Simulation summary

r2SCAN+rVV10 on r2SCAN geometries gives one impact of a neutral 50 eV Ar atom on pristine Mo(110) (arriving at 90° to the surface plane, directed at a point 0.1 Å from the highest molybdenum atom, line of approach 0.10 Å from top Mo and 1.47 Å from Mo 2.1 Å down from the top, target at 0 K, as the force on the impinging particle reaches its maximum) (remark: not checked against measurements; one trajectory, not a mean) a system potential energy measured from that of the unperturbed target and the free projectile of 36.01 eV.

r2SCAN+rVV10 on r2SCAN geometries predicts that one impact of a neutral 25 eV Ar atom on β-Si3N4(0001) with 6.0 OH and 6.0 NH per nm² (incident along the normal, aimed at a point 0.1 Å from the highest Si atom, on a line that passes 0.96 Å from O 1.2 Å above the top and 1.84 Å from H 1.1 Å above the top, slab at 0 K, at the moment of the greatest force on the projectile) (remark: not checked against measurements; one trajectory, not a mean) has a system potential energy measured from that of the unperturbed target and the free projectile of 6.02 eV.

DFT-r2SCAN predicts that one impact of a neutral 25 eV F atom on reconstructed F-terminated amorphous SiO2 (at normal incidence, lateral offsets 0.56 Å from F (1.4 Å down from the top) and 0.92 Å from Si (2.3 Å down from the top), surface at 0 K, at F_max on the projectile) (remark: not checked against measurements; one trajectory, not a mean; a learned potential made the glass) has a system potential energy measured from that of the unperturbed target and the free projectile of 10.37 eV.

r2SCAN+rVV10 on r2SCAN geometries gives one impact of a neutral 15 eV Ar atom on initially bare W(110), after adding 14.2 F per nm² (incident along the normal, on a line that passes 1.68 Å from F 1.6 Å above the top and 1.37 Å from F 1.3 Å above the top, slab at 0 K, at the moment of the greatest force on the projectile) (remark: not checked against measurements; one trajectory, not a mean) a system potential energy measured from that of the unperturbed target and the free projectile of 8.65 eV.

RPBE on r2SCAN geometries gives one impact of a neutral 4 eV Xe atom on bare Pt(111) (incident at 45° from the normal, on a line that passes 1.61 Å from Pt at the top and 0.84 Å from Pt at the top, slab at 0 K, at the moment of the greatest force on the projectile) (remark: not checked against measurements; one trajectory, not a mean) a system potential energy measured from that of the unperturbed target and the free projectile of 2.06 eV.

r2SCAN+rVV10 on r2SCAN geometries predicts that one impact of a neutral 25 eV Ar atom on initially bare TiN(100), after 2.8 exchanges per nm² of N for 3 Cl (incident along the normal, aimed at a point 0.1 Å from the highest Ti atom, on a line that passes 0.10 Å from Ti at the top and 0.09 Å from N 1.9 Å below the top, slab at 0 K, at the moment of the greatest force on the projectile) (remark: not checked against measurements; one trajectory, not a mean) has a system potential energy measured from that of the unperturbed target and the free projectile of 15.83 eV.

RPBE on r2SCAN geometries gives one impact of a neutral 25 eV Ar atom on adsorbate-free MgO(100) (incident along the normal, aimed at a point 0.1 Å from the middle of the widest gap between the top atoms, on a line that passes 1.40 Å from O at the top and 1.45 Å from Mg at the top, slab at 0 K, at the moment of the greatest force on the projectile) (remark: not checked against measurements; one trajectory, not a mean) a system potential energy measured from that of the unperturbed target and the free projectile of 12.37 eV.

DFT-r2SCAN gives one impact of a neutral 25 eV Xe atom on GaN(0001) with an Cl to top-Ga ratio of 3:4 (normal incidence aimed 1.42 Å from Cl and 0.16 Å from Ga, these being 1.8 Å above and 0.1 Å below the top respectively, slab at 0 K, at F_max on the projectile) (remark: not checked against measurements; one trajectory, not a mean) a system potential energy measured from that of the unperturbed target and the free projectile of 11.08 eV.